{"compound": "Hf2Cd", "space_group": "I4/mmm", "system": "no spin", "method": "r²SCAN+rVV10", "ΔEf [eV per atom]": -0.10}
{"compound": "RaAl3", "space_group": "Cmcm", "method": "DFT (r2SCAN)", "ΔEf [eV per atom]": -0.14}
{"compound": "RhVO4 (rhodium vanadate)", "space_group": "Cmcm, #63", "method": "DFT (r2SCAN)", "net magnetic moment μ [μ_B/atom]": 0.00}
{"compound": "H–Si–S–Si–Br dimers", "method": "DFT-PBE", "steric and strain contribution to the energy [eV per dimer]": 0.39, "ionization energy [eV]": 5.52}
{"compound": "germanium (111) surface at +1.2% applied strain with CH3 grafted on two-thirds of the sites and SiH3 on the rest", "method": "Our DFT code (LDA)", "energy change upon grafting [eV per site]": 0.165, "depth of the valence band maximum below the vacuum level [eV]": 4.13}
{"compound": "Th2SbO2", "space_group": "I4/mmm, #139", "system": "(001) facet", "method": "DFT (r2SCAN)", "electron work function [eV]": 4.60}
{"compound": "3C-SiC", "space_group": "F-43m", "method": "r²SCAN+rVV10", "calculated density [g/cm³]": 3.23, "E_hull (compound itself excluded from the hull) [meV atom⁻¹]": -324, "atomisation energy per atom [eV per atom]": 6.59, "measured": "density = 3.22 g/cm³ (β, X-ray density), cohesive energy = 6.15 eV per atom (zincblende)"}
{"compound": "Ba2ThC6", "space_group": "C2/m, #12", "system": "(10-1) facet", "method": "r²SCAN+rVV10", "γ_surf [J/m2]": 0.68}
{"compound": "BiGaS3", "space_group": "Ama2", "method": "hybrid DFT (HSE06)", "calculated band-gap energy [eV]": 2.38}
{"compound": "RbBiO2", "space_group": "C2/c", "method": "DFT (r2SCAN)", "calculated density [g/cm³]": 6.33, "atomisation energy per atom [eV per atom]": 3.62}
{"compound": "C-doped Al16Ga20N36", "method": "VASP (PBE+U)", "trap energy ET − EV [eV]": 1.198, "hole capture barrier [eV]": 0.400, "temperature of the DLTS peak maximum [K]": 574}
{"compound": "LaPrMg4", "space_group": "P4/nmm", "method": "DFT (r2SCAN)", "calculated density [g/cm³]": 3.76, "E_hull (compound itself excluded from the hull) [meV atom⁻¹]": 14, "DOS at the Fermi level [per eV per atom]": 0.53}
{"compound": "PdPb2", "space_group": "Fm-3m, #225", "method": "r²SCAN+rVV10", "calculated density [g/cm³]": 11.49, "E_hull (compound itself excluded from the hull) [meV atom⁻¹]": 35, "atomisation energy per atom [eV per atom]": 3.74, "DOS at the Fermi level [per eV per atom]": 0.45}
{"compound": "Ca2LuNbO6", "space_group": "P2_1/c, #14", "method": "DFT (r2SCAN)", "volume [Å³/atom]": 12.8}
{"compound": "Li2CN2", "space_group": "I4/mmm", "method": "r²SCAN+rVV10", "ΔEf [eV per atom]": -0.78}
{"compound": "Sb in Cu at 320 °C and −1.5 GPa", "method": "VASP (PBE)", "remark": "positive pressure is hydrostatic tension", "exchange barrier [eV]": 0.447, "relaxation volume of the impurity atom [Å3]": 12.3, "attempt frequency [THz]": 3.14, "log₁₀ D_solute (cm²/s)": -14.62}
{"compound": "CsCl-type LaIn", "system": "(211) facet", "method": "DFT (r2SCAN)", "electron work function [eV]": 2.99}
{"compound": "+1% strained Os3Sn/Os(0001) surface at 1000 Pa and 25 °C", "method": "Our DFT code (PBE)", "remark": "counted from water less hydrogen", "O adsorbate energy [eV]": -0.01}
{"compound": "PaTe2", "space_group": "P-3m1, #164", "method": "DFT-PBEsol", "volume [Å³/atom]": 34.5}
{"compound": "Sc6WO12", "space_group": "R-3, #148", "system": "(0001) facet", "method": "HSE06, with the vacuum from r²SCAN", "HSE06 electron affinity [eV]": 2.98, "HSE06 ionisation potential (IP) for the lowest-energy facet [eV]": 7.77}
{"compound": "Rh2HfSn", "space_group": "Fm-3m, #225", "system": "(110) facet", "method": "DFT (r2SCAN)", "remark": "on (110), nearest to Hf and Rh", "DFT-r2SCAN energy of side-by-side CH4 dissociation products [eV]": -0.02}
{"compound": "−1% strained surface of H2N–Si–O–Si(O)–OH dimers", "method": "DFT-PBE", "steric and strain contribution to the energy [eV per dimer]": 0.38, "ionization energy [eV]": 3.99}
{"compound": "SbO(PO4)", "space_group": "C2/c, #15", "method": "r²SCAN+rVV10", "calculated band-gap energy [eV]": 3.77}
{"compound": "GaPaTe", "space_group": "I4/mmm, #139", "method": "DFT-PBEsol", "net magnetic moment μ [μ_B/atom]": 0.00}